IrCoAl4 in Cmmm, +1.5% uniaxial strain along [100], other dimensions held; DFT (PBEsol); average distance from each atom to its closest neighbor 2.485 Å; minimum first-shell coordination distance d_min of Ir 2.506 Å; longest Ir–neighbour distance in the first coordination sphere 2.749 Å
cubic SrF2 in Fm-3m, -1.2% biaxial strain in the (110) plane; DFT (PBEsol); crystallographic density Dx 4.409 g/cm^3; average distance from each atom to its closest neighbor 2.475 Å; minimum first-shell coordination distance d_min of F 2.475 Å; longest F–neighbour distance in the first coordination sphere 2.498 Å; strain along the (110) plane normal 1.041 % [measured: unstrained SrF2 (fluorite, Fm-3m): density 4.24 g/cm³]
GeBi4Te7 in P-3m1; GW (G₀W₀@PBE); computed direct band gap 0.616 eV [measured: band gap 0.22 eV (0 K)]
L11 PdPt in R-3m; DFT (PBE); cell volume per atom 15.4 A^3/atom
Zr6NiTe2 in P-62m, (0001)-plane biaxial strain: +2.4%; DFT (PBEsol); lattice parameter a 7.828 Å; lattice parameter c 3.585 Å; crystallographic density Dx 7.517 g/cm^3; average distance from each atom to its closest neighbor 2.809 Å; minimum first-shell coordination distance d_min of Zr 2.597 Å; strain along the (0001) plane normal -2.112 %
ordered Hf0.25Zr0.75O2 in I4/mmm; MACE-MPA-0 (machine-learned potential); cell volume per atom 11.3 A^3/atom
zincblende GeC; DFT (r2SCAN); cell volume per atom 11.9 A^3/atom
WTeSe, isolated sheet, strained +1.5% along both in-plane axes; HSE03; VBM depth below vacuum 5.09 eV
ScGaAlN3 in P3m1; DFT (PBE); lattice parameter a 3.284 Å; lattice parameter c 15.85 Å; crystallographic density Dx 4.122 g/cm^3; average distance from each atom to its closest neighbor 1.961 Å
BaYAgCuO5 in P4mm, -0.5% biaxial strain in the (001) plane; SCAN; magnetic moment per atom 0.09 μB/atom
Pd3Ni3GeSi2 in P-6, +1% biaxial strain in the (0001) plane; DFT (PBE); cell volume per atom 13.2 A^3/atom
NaNiSiO4 in P212121; DFT (r2SCAN); magnetic moment per atom 0.00 μB/atom